Simulation summary

## tricarbonyl(1,3-cyclohexadiene)ruthenium adsorbed on bare W(110), coverage 0.88 per nm², intact
vdW-DF2 results
remark: at best metastable, as a reacted form is lower in r2SCAN+rVV10
closest bonding distance of adsorbate C to surface W: 2.19 Å